| Compound | Space group | System | Functional | Remark | Result | experimental value |
|---|---|---|---|---|---|---|
| cubic LaFe<sub>2</sub> | No. 227 | - | DFT-HSE06 | - | electronic density of states near the Fermi level (within about 0.2 eV) 0.707 states/eV per atom; spin polarization around the Fermi energy -23.33 %; largest local spin magnetic moment μ<sub>spin</sub> 2.982 Bohr magnetons | - |
| orthorhombic ordered Ta<sub>1.5</sub>Nb<sub>2.5</sub>Au | No. 38 | - | DFT-PBEsol | - | electronic density of states near the Fermi level (within about 0.2 eV) 0.920 states/eV per atom | - |
| L12 yttrium trialuminide | - | - | SCAN | - | electronic density of states near the Fermi level (within about 0.2 eV) 0.289 states/eV per atom; mean magnitude of the group velocity on the Fermi surface 8.585 10⁵ m/s | - |
| orthorhombic Ta<sub>2</sub>VGe<sub>6</sub> | No. 21 | - | WC | - | electronic density of states near the Fermi level (within about 0.2 eV) 0.455 states/eV per atom | - |
| tetragonal Sc<sub>2</sub>RuIn | No. 123 | at 6 GPa | DFT-PBEsol | - | electronic density of states near the Fermi level (within about 0.2 eV) 0.361 states/eV per atom; mean magnitude of the group velocity on the Fermi surface 5.433 10⁵ m/s | - |
| tetragonal YScSe<sub>2</sub> | No. 123 | - | DFT-r2SCAN | - | electronic density of states near the Fermi level (within about 0.2 eV) 0.572 states/eV per atom; mean magnitude of the group velocity on the Fermi surface 6.683 10⁵ m/s; unscreened plasma energy averaged over polarisation directions 6.048 eV; in-plane Drude plasma frequency 6.051 eV; Drude plasma energy ħω_p along the c axis 6.040 eV; orientation-averaged ρλ product 10.07 10⁻¹⁶ Ω m² | - |
| cubic MgPtZnIn | No. 216 | - | WC | - | electronic density of states near the Fermi level (within about 0.2 eV) 0.299 states/eV per atom; mean magnitude of the group velocity on the Fermi surface 10.83 10⁵ m/s | - |
| Sn3S2Se2Te2 | P3m1 | - | DFT-HSE06 | - | electronic density of states near the Fermi level (within about 0.2 eV) 0.155 states/eV per atom | - |
| orthorhombic PtAlO<sub>4</sub> | No. 65 | - | DFT-r2SCAN | - | electronic density of states near the Fermi level (within about 0.2 eV) 0.420 states/eV per atom; unscreened plasma energy averaged over polarisation directions 2.913 eV; orientation-averaged ρλ product 16.66 10⁻¹⁶ Ω m² | - |
| cubic ZrCo<sub>3</sub>B | No. 221 | - | DFT-r2SCAN | - | electronic density of states near the Fermi level (within about 0.2 eV) 0.296 states/eV per atom | - |
| δ′-niobium nitride | No. 194 | - | WC+SOC | - | electronic density of states near the Fermi level (within about 0.2 eV) 0.211 states/eV per atom; mean magnitude of the group velocity on the Fermi surface 4.426 10⁵ m/s | - |
| trigonal Bi<sub>3</sub>Sb<sub>2</sub>S | No. 164 | - | DFT (LDA) | - | electronic density of states near the Fermi level (within about 0.2 eV) 0.538 states/eV per atom; VRH shear modulus G 20.59 GPa; Young's modulus (Voigt–Reuss–Hill average) 56.01 GPa; elastic stiffness coefficient c<sub>11</sub> 101.9 GPa; elastic stiffness coefficient c<sub>12</sub> 55.01 GPa; elastic stiffness coefficient c<sub>13</sub> 55.49 GPa | - |
| HfVTi2N4 | Pmm2 | - | DFT-PBEsol | - | electronic density of states near the Fermi level (within about 0.2 eV) 0.534 states/eV per atom; VRH shear modulus G 151.6 GPa; Young's modulus (Voigt–Reuss–Hill average) 388.3 GPa; Hill-averaged Poisson ratio 0.281; longitudinal wave speed c<sub>L</sub> in a polycrystal 7.784 km s⁻¹; transverse acoustic velocity v<sub>T</sub> in polycrystalline form 4.295 km s⁻¹ | - |
| orthorhombic In<sub>2</sub>Al<sub>2</sub>As<sub>3</sub>Bi | No. 25 | - | DFT-PBEsol | - | electronic density of states near the Fermi level (within about 0.2 eV) 0.038 states/eV per atom; VRH shear modulus G 26.60 GPa; Young's modulus (Voigt–Reuss–Hill average) 68.86 GPa; Hill-averaged Poisson ratio 0.294; longitudinal wave speed c<sub>L</sub> in a polycrystal 4.103 km s⁻¹; transverse acoustic velocity v<sub>T</sub> in polycrystalline form 2.215 km s⁻¹ | - |
| Ta2Pt | I4/mcm | - | DFT-HSE06 | - | electronic density of states near the Fermi level (within about 0.2 eV) 0.481 states/eV per atom | - |
| monoclinic Ta<sub>2</sub>VCrCo<sub>2</sub> | No. 12 | - | PBEsol+SOC | - | electronic density of states near the Fermi level (within about 0.2 eV) 1.409 states/eV per atom | - |
| ZrPd3Au2 | Cmmm | +2% biaxial strain in the (001) plane, other dimensions held | DFT (LDA) | - | electronic density of states near the Fermi level (within about 0.2 eV) 0.353 states/eV per atom | - |
| Heusler Co2MnGa | Fm-3m | +4.5% uniaxial strain along [111], other dimensions held | DFT-r2SCAN | - | electronic density of states near the Fermi level (within about 0.2 eV) 0.891 states/eV per atom; mean magnitude of the group velocity on the Fermi surface 2.260 10⁵ m/s; spin polarization around the Fermi energy -15.68 %; largest local spin magnetic moment μ<sub>spin</sub> 3.138 Bohr magnetons; elastic strain energy 25.00 meV atom⁻¹; uniaxial stress (+ tensile, − compressive) 13.68 GPa | unstrained Co2MnGa (L21, Fm-3m): ordered moment 3 μB (for Mn) |
| tetragonal ordered Ta<sub>1.5</sub>Nb<sub>0.5</sub>Mo | No. 123 | - | DFT-HSE06 | - | electronic density of states near the Fermi level (within about 0.2 eV) 0.798 states/eV per atom | - |
| Ti4ZnInP2 | P-6m2 | - | DFT-HSE06 | - | electronic density of states near the Fermi level (within about 0.2 eV) 0.401 states/eV per atom; VRH shear modulus G 63.35 GPa; Young's modulus (Voigt–Reuss–Hill average) 159.4 GPa; elastic stiffness coefficient c<sub>11</sub> 181.6 GPa; elastic stiffness coefficient c<sub>12</sub> 73.15 GPa; elastic stiffness coefficient c<sub>13</sub> 75.70 GPa | - |
| rhombohedral Ge<sub>2</sub>Sn<sub>7</sub>C | No. 160 | - | DFT-PBEsol | - | electronic density of states near the Fermi level (within about 0.2 eV) 0.196 states/eV per atom | - |
| trigonal TiNi<sub>2</sub>Al<sub>3</sub> | No. 164 | - | DFT-HSE06 | - | electronic density of states near the Fermi level (within about 0.2 eV) 0.392 states/eV per atom | - |
| cubic Sc<sub>2</sub>AgSn | No. 225 | at the lattice parameters of Y<sub>2</sub>AgSn | DFT-HSE06 | - | electronic density of states near the Fermi level (within about 0.2 eV) 0.779 states/eV per atom; mean magnitude of the group velocity on the Fermi surface 3.284 10⁵ m/s | - |
| tetragonal BaAuGe<sub>3</sub> | No. 107 | - | DFT-HSE06 | - | electronic density of states near the Fermi level (within about 0.2 eV) 0.188 states/eV per atom | - |
| rhombohedral Pd<sub>5</sub>In | No. 155 | - | DFT-r2SCAN | - | electronic density of states near the Fermi level (within about 0.2 eV) 0.732 states/eV per atom; unscreened plasma energy averaged over polarisation directions 4.827 eV; in-plane Drude plasma frequency 5.272 eV; Drude plasma energy ħω_p along the c axis 3.783 eV; orientation-averaged ρλ product 10.96 10⁻¹⁶ Ω m²; ab-plane ρ × λ 9.191 10⁻¹⁶ Ω m² | - |
| tetragonal VRuCu<sub>2</sub> | No. 123 | - | DFT (LDA) | - | electronic density of states near the Fermi level (within about 0.2 eV) 0.737 states/eV per atom; mean magnitude of the group velocity on the Fermi surface 3.076 10⁵ m/s | - |
| rhombohedral Cu<sub>5</sub>Sn | No. 155 | - | DFT-PBEsol | - | electronic density of states near the Fermi level (within about 0.2 eV) 0.285 states/eV per atom; unscreened plasma energy averaged over polarisation directions 6.711 eV; in-plane Drude plasma frequency 6.804 eV; Drude plasma energy ħω_p along the c axis 6.522 eV; orientation-averaged ρλ product 9.941 10⁻¹⁶ Ω m²; ab-plane ρ × λ 9.306 10⁻¹⁶ Ω m² | - |
| tetragonal YAu<sub>2</sub>Mg<sub>2</sub> | No. 139 | - | DFT-PBEsol | - | electronic density of states near the Fermi level (within about 0.2 eV) 0.517 states/eV per atom; elastic stiffness coefficient c<sub>11</sub> 80.76 GPa; elastic stiffness coefficient c<sub>12</sub> 82.69 GPa; elastic stiffness coefficient c<sub>13</sub> 66.53 GPa; elastic stiffness coefficient c<sub>33</sub> 142.7 GPa; elastic stiffness coefficient c<sub>44</sub> 24.70 GPa | - |
| Heusler TiRu2Al | Fm-3m | - | DFT-r2SCAN | - | electronic density of states near the Fermi level (within about 0.2 eV) 0.881 states/eV per atom; mean magnitude of the group velocity on the Fermi surface 3.467 10⁵ m/s | - |
| rhombohedral CuGeSbTe | No. 160 | +1.2% shear, axes [0001] and [11-20] | TASK | - | electronic density of states near the Fermi level (within about 0.2 eV) 0.132 states/eV per atom | - |
| monoclinic TaAu<sub>5</sub> | No. 12 | - | DFT-HSE06 | - | electronic density of states near the Fermi level (within about 0.2 eV) 0.261 states/eV per atom | - |
| tetragonal Al<sub>8</sub>In | No. 139 | - | PBEsol+D3(BJ) | doubtful | electronic density of states near the Fermi level (within about 0.2 eV) 0.385 states/eV per atom | - |